Q: What does optB88-vdW give for Cd6SeS5 (space group Cm) (remark: doubtful: it includes the strain energy of another functional's geometry)?
A: The energy of mixing from CdSe and CdS in the F-43m structure is 2.537 meV/atom.